1. bare Ir(111) slab, Cl atom (in Cl3Ti; bonded to Ti, and to Ir of the surface; one of 2 alike) of the adsorbed product of the step TiCl4 → TiCl3* + Cl*, surface coverage 0.98 nm⁻²: r2SCAN ΔSCF on r2SCAN+rVV10 geometries (remark: not checked against measurements; the product may have lower forms) BE(Cl 2p3/2) + Φ(adsorbate-free surface) − BE(Cl 2p3/2, Cl bonded to Ti in TiCl4 gas) -1.87 eV, Cl 2p3/2 BE shift, initial-state part (adsorbate-free surface WF added, reference: Cl bonded to Ti in gas-phase TiCl4) 0.77 eV, electronic relaxation part of the work-function-corrected chlorine 2p3/2 XPS shift vs. Cl attached to Ti in TiCl4 vapour (Φ of the adsorbate-free surface added) -2.64 eV
2. pristine α-Al2O3(0001), Cl atom (bonded to W; Cl-W 2.27 Å) of intact adsorbed WOCl4, surface coverage 0.73 nm⁻²: HSE06 ΔSCF on r2SCAN+rVV10 geometries (remark: not checked against measurements; partly dissociated, with a bond stretched by over 18%; at best metastable, as a reacted form is lower; a bond of the surface opens; less sure, as electrons probably drifted into a level that the hole pulls down) EB(Cl 2p3/2) − EB(Cl 2p3/2, Cl bonded to W in WOCl4 gas) -1.16 eV
3. fluorinated (001) surface of monoclinic HfO2 with a bridging F coverage of 7.6 nm⁻², Cl atom (in Cl3Si; bonded to Si, and to Hf of the surface) of reacted SiCl4 (split into Cl3Si (on Hf and O) and Cl (on Hf)), surface coverage 0.95 nm⁻²: r2SCAN ΔSCF on r2SCAN+rVV10 geometries (remark: not checked against measurements; one of several forms of this termination; the surface is metastable, as it has a lower form; other products may be lower) EB(Cl 2p3/2) − EB(Cl 2p3/2, Cl bonded to Si in SiCl4 gas) -0.90 eV, Cl 2p3/2 CLS in the initial-state approximation, relative to Cl bonded to Si in isolated SiCl4 molecules 0.43 eV, final-state effect on the Cl 2p3/2 core-electron binding energy shift from Cl bonded to Si in gaseous SiCl4 -1.33 eV
4. bare Cu(111) slab, Cl atom (bonded to Ta, and to Cu of the surface; one of 4 alike) of intact adsorbed TaCl5, surface coverage 1.14 nm⁻²: r2SCAN ΔSCF on r2SCAN+rVV10 geometries (remark: not checked against measurements) ΔEB(Cl 2p3/2) + Φ(adsorbate-free surface), relative to the average over 5 Cl bonded to Ta in gaseous TaCl5 -2.39 eV, initial-state part of the Cl 2p3/2 shift (relative to Cl bonded to Ta in gaseous TaCl5, a mean over 5 such atoms, after adding the adsorbate-free surface's work function) 0.14 eV, final-state (screening) part of the Cl 2p3/2 shift (relative to Cl bonded to Ta in gaseous TaCl5, a mean over 5 such atoms, after adding the adsorbate-free surface's work function) -2.53 eV